Computed values

An In atom (bonded to 4 O; 3.02 Å from the defect) at interstitial H (charge +1; as a hydroxyl; nearest metals In at 2.5 Å, Zn at 2.5 Å, In at 2.6 Å, In at 2.8 Å and In at 3.0 Å) in amorphous indium gallium zinc oxide with an atomic ratio of In:Ga:Zn = 4:1:1 was studied in LAK on r²SCAN geometries (remark: such values missed their lab check, which had only other elements; a learned potential made the glass; the sign means little, as η is near 1), where its C_Q(¹¹⁵In) equals -181 MHz.
An In atom (bonded to 5 O; 3.30 Å from the defect) at an O vacancy holding one H (charge -1; as H on metal; the missing O was bonded to 1 In, 1 Ga and 1 Zn; nearest metals Ga at 1.5 Å, In at 1.8 Å, Zn at 2.1 Å, In at 3.6 Å and In at 3.6 Å) in amorphous indium gallium zinc oxide with an atomic ratio of In:Ga:Zn = 2:1:1 was studied in LAK on r²SCAN geometries (remark: such values missed their lab check, which had only other elements; a learned potential made the glass; it may ionize in a larger cell; metals trap two of the electrons, and in HSE06 such forms are almost never as stable as charge +1), where its C_Q(¹¹⁵In) equals 242 MHz.